{"compound": "antiperovskite ZnCo₃C", "method": "GGA-PBEsol", "density [g/cm³]": 8.430, "mean distance to the closest neighbouring atom [Å]": 1.996, "cell parameter a [Å]": 3.686, "⟨d⟩ from the Zn site to its 12 NNs [Å]": 2.606}
{"compound": "HgZnSSe", "space_group": "R3m, no. 160", "method": "GGA-PBEsol", "density [g/cm³]": 6.555, "mean distance to the closest neighbouring atom [Å]": 2.405, "cell parameter a [Å]": 4.072, "⟨d⟩ from the Hg site to its 4 NNs [Å]": 2.559}
{"compound": "SnGe₅N₈", "space_group": "F4̄3m, no. 216", "system": "-1.6% uniaxial strain along [001]", "method": "GGA-PBE", "density [g/cm³]": 6.536, "mean distance to the closest neighbouring atom [Å]": 1.976, "shortest Sn–neighbor distance in the first coordination shell [Å]": 2.034, "longest Sn–X distance (X = first-shell neighbor) [Å]": 2.034, "mean transverse strain ε_trans [%]": 0.542}
{"compound": "SbTe4", "space_group": "P4/mcc", "method": "GGA-PBE", "density [g/cm³]": 6.200, "mean distance to the closest neighbouring atom [Å]": 2.932, "cell parameter a [Å]": 6.475, "cell length c [Å]": 8.077, "⟨d⟩ from the Sb site to its 8 NNs [Å]": 3.241}